Computed values

Task: estimate the B3LYP-D4/C-PCM result for the aqueous cleavage of the Si-O bond of SiF-O at a corner of the cage Si4O6, whose other corners bear H (a cluster model of SiO2) by HF (associative pathway, 3 additional explicit waters, etchant concentration 1 mol/L) (remark: this method missed its lab check).
Answer: free energy rise between the two structures that determine the ωB97M-V barrier (25 °C) 30.3 kJ/mol

Task: estimate the B3LYP-D4/C-PCM result for the aqueous-phase reaction of the F⁻ ion with the hydrogen-terminated Si10 cage that cleaves the SiH$_2$-Si bond at an edge site representing the (100) surface (reactants plus 3 explicit H2O, etchant conc. 1 M, direct non-adduct route) (remark: this method missed its lab check).
Answer: free energy rise between the two structures that determine the ωB97M-V barrier (25 °C) 121.1 kJ/mol

Task: estimate the B3LYP-D4/C-PCM result for the Si(NH$_2$)$_2$F-NHSiH$_3$ + H2O reaction in aqueous solution (H$_2$PO$_4$⁻-assisted Si–N cleavage, silicon nitride cluster model) (associative pathway, 3 additional explicit waters, etchant concentration 1 mol/L) (remark: this method missed its lab check; ωB97M-V's Si-N barriers are far below those from measured etch rates).
Answer: free energy rise between the two structures that determine the ωB97M-V barrier (25 °C) 30.4 kJ/mol

Task: estimate the B3LYP-D4/C-PCM result for the aqueous cleavage of the Si-Sb bond of SiH2(OH)-SbH2 (a cluster model of antimony-doped silicon) by water (3 further explicit waters, in pure water, direct path with no adduct) (remark: this method missed its lab check).
Answer: free energy rise between the two structures that determine the ωB97M-V barrier (25 °C) 71.8 kJ/mol

Q: What does B3LYP-D4/C-PCM give for the aqueous oxidation of the Si-H bond of SiH(SiH3)2-H (a cluster model of silicon) by H2O2 with H3O⁺ (concerted oxidation pathway, 3 extra explicit waters, 1 mol L⁻¹ pre-associated etchant) (remark: this method missed its lab check)?
A: The free energy rise between the two structures that determine the ωB97M-V barrier (25 °C) is 114.9 kJ/mol.

Task: estimate the B3LYP-D4/C-PCM result for the silicon nitride wet-etch step in which aqueous H$_3$O⁺ breaks the Si-N bond of the model cluster Si(NH$_2$)$_3$-NHSiF$_3$ by acid hydrolysis (associative pathway, 3 additional explicit waters, etchant concentration 1 mol/L) (remark: this method missed its lab check; probably overstates the barrier, as another protonated group would leave first; ωB97M-V's Si-N barriers are far below those from measured etch rates).
Answer: free energy rise between the two structures that determine the ωB97M-V barrier (25 °C) 100.1 kJ/mol

Task: estimate the B3LYP-D4/C-PCM result for Si-N bond scission by aqueous H$_3$PO$_4$ in Si(NH$_2$)F$_2$-NHSiH$_3$ (a model cluster for Si3N4) (associative pathway, 3 additional explicit waters, etchant concentration 1 mol/L) (remark: this method missed its lab check; probably overstates the barrier, as another protonated group would leave first; ωB97M-V's Si-N barriers are far below those from measured etch rates).
Answer: free energy rise between the two structures that determine the ωB97M-V barrier (25 °C) 40.8 kJ/mol

Q: What does B3LYP-D4/C-PCM give for the aqueous cleavage of the Si-O bond of Si(OH)3-OAl(OH)2(H2O) (a cluster model of a silicate of Al) by water (helped by H3PO4) (3 further explicit waters, etchant at 1 mol/L, associative path) (remark: this method missed its lab check; the metal has fewer neighbors than in many solids, so may react far more easily than its film; the metal may hold too few waters; forms with a further bridge, which can be much lower, were left out)?
A: The free energy rise between the two structures that determine the ωB97M-V barrier (25 °C) is 82.2 kJ/mol.

Q: What does B3LYP-D4/C-PCM give for the aqueous cleavage of the Ge-Cl bond of Ge(OH)3-Cl by F⁻ (3 further explicit waters, etchant at 1 mol/L, associative path) (remark: this method missed its lab check)?
A: The free energy rise between the two structures that determine the ωB97M-V barrier (25 °C) is 24.3 kJ/mol.

Q: What does B3LYP-D4/C-PCM give for the aqueous cleavage of the Si-O bond of SiF-O at a corner of the cube Si8O12, whose other corners bear H (a cluster model of SiO2) by H3PO4 (3 further explicit waters, etchant at 1 mol/L, associative path) (remark: this method missed its lab check)?
A: The free energy rise between the two structures that determine the ωB97M-V barrier (25 °C) is 63.1 kJ/mol.

Task: estimate the B3LYP-D4/C-PCM result for the aqueous oxidation of the Si-Si bond of Si(SiH3)(CH3)(OH)-SiH3 (a cluster model of silicon with carbon) by peracetic acid (3 further explicit waters, etchant at 1 mol/L, multistep oxidation) (remark: this method missed its lab check).
Answer: free energy rise between the two structures that determine the ωB97M-V barrier (25 °C) 100.1 kJ/mol

Task: estimate the B3LYP-D4/C-PCM result for the aqueous cleavage of the Sn-O bond of Sn(OH)3-OSn(OH)2CH3 (a cluster model of a tin-oxo resist) by H2O2 (keeping its O-O bond) (microsolvated by 3 extra waters, 1 mol/L etchant, metal binds the entering ligand first) (remark: this method missed its lab check; rough, as its top isn't a saddle; the metal has fewer neighbors than in many solids, so may react far more easily than its film; the metal may hold too few waters; ωB97M-V's barriers on metals are below measured ones; forms with a further bridge, which can be much lower, were left out).
Answer: free energy rise between the two structures that determine the ωB97M-V barrier (25 °C) 32.8 kJ/mol

Q: What does B3LYP-D4/C-PCM give for water-induced Si–O bond rupture in the HSQ model compound SiH$_2$(OH)–OSiH$_3$ in aqueous media (associative route in pure H₂O, 3 explicit waters in addition to the reactants) (remark: this method missed its lab check)?
A: The free energy rise between the two structures that determine the ωB97M-V barrier (25 °C) is 90.9 kJ/mol.

Task: estimate the B3LYP-D4/C-PCM result for the aqueous cleavage of the B-N bond of B(OH)2-NHSiH3 (a cluster model of SiBN) by acid hydrolysis with H3O⁺ (3 further explicit waters, etchant at 1 mol/L, associative path) (remark: this method missed its lab check).
Answer: free energy rise between the two structures that determine the ωB97M-V barrier (25 °C) 48.7 kJ/mol

Q: What does B3LYP-D4/C-PCM give for the aqueous Si(OH)$_3$-OSi(OH)$_3$ + NH$_3$ reaction (Si–O cleavage, SiO$_2$ cluster model) (associative pathway, 3 additional explicit waters, etchant concentration 1 mol/L) (remark: this method missed its lab check)?
A: The free energy rise between the two structures that determine the ωB97M-V barrier (25 °C) is 82.0 kJ/mol.

Q: What does B3LYP-D4/C-PCM give for the aqueous cleavage of the Si-Cl bond of Si(SiH3)3-Cl (a cluster model of silicon after a halogen's etch) by water (3 further explicit waters, in pure water, associative path) (remark: this method missed its lab check)?
A: The free energy rise between the two structures that determine the ωB97M-V barrier (25 °C) is 37.2 kJ/mol.

Task: estimate the B3LYP-D4/C-PCM result for the aqueous cleavage of the Hf-N bond of Hf(NH2)3-NHHf(NH2)3 (a cluster model of a nitrogen-rich nitride of Hf) by HCl (3 more waters included explicitly, 1 mol dm⁻³ etchant with its components already associated, metal first takes up the new ligand) (remark: this method missed its lab check; rough, as its top isn't a saddle; the metal has fewer neighbors than in many solids, so may react far more easily than its film; the metal may hold too few waters; ωB97M-V's barriers on metals are below measured ones; forms with a further bridge, which can be much lower, were left out).
Answer: free energy rise between the two structures that determine the ωB97M-V barrier (25 °C) 42.1 kJ/mol

Q: What does B3LYP-D4/C-PCM give for the aqueous cleavage of the Si-O bond of SiH-O at a corner of the cage Si4O6, whose other corners bear H (a cluster model of hydrogen silsesquioxane) by HF with H3O⁺ (3 further explicit waters, etchant at 1 mol/L, its parts already together, associative path) (remark: this method missed its lab check)?
A: The free energy rise between the two structures that determine the ωB97M-V barrier (25 °C) is 38.6 kJ/mol.

Q: What does B3LYP-D4/C-PCM give for the aqueous cleavage of the B-F bond of [B(OH)2F-F]⁻ by OH⁻ (3 further explicit waters, etchant at 1 mol/L, dissociative path) (remark: this method missed its lab check; continuum solvation is poor at so high a charge)?
A: The free energy rise between the two structures that determine the ωB97M-V barrier (25 °C) is 68.5 kJ/mol.

Task: estimate the B3LYP-D4/C-PCM result for the aqueous Ge(OH)F$_2$-OGe(OH)$_3$ + HF reaction (Ge–O cleavage, GeO$_2$ cluster model) (associative pathway, 3 additional explicit waters, etchant concentration 1 mol/L) (remark: this method missed its lab check).
Answer: free energy rise between the two structures that determine the ωB97M-V barrier (25 °C) 35.8 kJ/mol

Q: What does B3LYP-D4/C-PCM give for the oxidative attack of H$_2$O$_2$ on the Ge–Si bond of the GeH$_2$(SiH$_3$)–SiH$_3$ cluster model of SiGe in water (3 additional explicit water molecules, 1 M etchant, stepwise oxidation) (remark: this method missed its lab check; ωB97M-V's barriers for Ge and SiGe are far above those from measured etch rates)?
A: The free energy rise between the two structures that determine the ωB97M-V barrier (25 °C) is 129.9 kJ/mol.

Task: estimate the B3LYP-D4/C-PCM result for the H$_3$O⁺-assisted cleavage of the Si–N bond of SiH(OH)$_2$-NHSiH$_3$ (a Si3N4 model cluster) by HF in water (associative route in 1 M pre-associated etchant with 3 extra explicit solvent waters) (remark: this method missed its lab check; ωB97M-V's Si-N barriers are far below those from measured etch rates).
Answer: free energy rise between the two structures that determine the ωB97M-V barrier (25 °C) 25.9 kJ/mol

Task: estimate the B3LYP-D4/C-PCM result for the aqueous-phase oxidation of Ge(GeH$_3$)(SiH$_3$)(OH)-SiH$_3$ (a cluster representing SiGe) at the Ge-Si bond by the HO$_2$⁻ ion (3 additional explicit water molecules, 1 M etchant, stepwise oxidation) (remark: this method missed its lab check; ωB97M-V's barriers for Ge and SiGe are far above those from measured etch rates).
Answer: free energy rise between the two structures that determine the ωB97M-V barrier (25 °C) 33.9 kJ/mol

Q: What does B3LYP-D4/C-PCM give for the Si–O bond-breaking step in the wet etching of SiO$_2$ (modeled by the Si(OH)$_3$-OSi(OH)$_3$ cluster) by aqueous HO$_2$⁻ with retention of the etchant's O–O bond (associative pathway, 3 additional explicit waters, etchant concentration 1 mol/L) (remark: this method missed its lab check)?
A: The free energy rise between the two structures that determine the ωB97M-V barrier (25 °C) is 72.8 kJ/mol.